Calculated properties

Y6Au5 (Immm) was studied in r²SCAN, where its states at the Fermi level equals 0.66 per eV per atom.